Calculated properties

We ran PBEsol on Ti4IrRh [#123] and found that its average DOS within approximately ±0.2 eV of the Fermi level is 0.420 states/eV per atom, its G_VRH is 98.31 GPa, its VRH Young's modulus is 250.9 GPa, its C11 is 317.8 GPa, its C12 is 126.2 GPa and its C13 is 133.8 GPa.
When Ag3SbS2TeSe [#1] is calculated with PET-OMAD-S (machine-learned potential), the G_VRH is 12.19 GPa, the VRH Young's modulus is 32.63 GPa, the ω_max(Γ) of the simulation cell is 316.4 cm^-1, the alloy formation enthalpy from the C2 parent compounds Ag3SbS2Se2 and Ag3SbS2Te2 is 1.303 meV per atom, the Poisson's ratio νH in the Hill approximation is 0.339 and the longitudinal sound velocity vl (polycrystalline) is 2.937 km s⁻¹.